DFT results

According to HSE06 hybrid DFT, the (001) surface of YCo2In (Pmma) (14.1 Å film) has a DOS near E_F (about ±0.2 eV) of 0.347 states/eV per atom, a spin polarization near the Fermi level of 28.17 % and a largest on-site spin moment of 2.086 μ_B.